HSE06+BSE gives beta-V2Zn2O7 (C2/m, #12) a binding energy of the lowest direct exciton of 1.212 eV, an energy of the lowest bright exciton of 2.950 eV and a refractive index at 589 nm with excitons of 2.233. HSE06+D3 gives C34H44 (P-1, #2) (at p = 0.5 GPa) (remark: doubtful) a mean electron mass of 3.80 m_e. r2SCAN+D3(BJ) gives CH3F2NOS (P-1, #2) (-2% (100) biaxial strain) a volume of 10.9 Å³/atom. DFT (r2SCAN) predicts that RuLa5Se4 (I4/m, #87) has a volume of 28.8 Å³/atom. r2SCAN+D3(BJ) gives Al2SSe2 (P-3m1, #164) (remark: doubtful) a lattice constant c of 9.173 Å. PET-OMat-S (machine-learned potential) predicts that In2Au2Al3Sb7 (R3m) has an energy of formation of -0.05 eV/atom. rev-vdW-DF2 gives GaIn3Se3S (R3m, #160) (+2.4% [11-20]/[0001] shear strain) a calculated smallest direct gap of 0.243 eV. DFT (LDA) predicts that U2TlSe6 (Immm) (+3.6% biaxial strain in the (001) plane) has a calculated band gap of 0.00 eV.